- dimolybdenum carbide [Pbcn, no. 60], chlorine in an interstitial position, minimum-energy Cl site, neighbors: 6 Mo and 3 C, with C dislodged from host lattice sites: DFT (r2SCAN) energy quantum of the softest of the three localised chlorine vibrations with the host held fixed 34 meV, Cl vibrational energy ħω (middle of three modes, frozen host lattice) 48 meV, highest vibrational mode energy ħω of Cl (host atoms fixed) 49 meV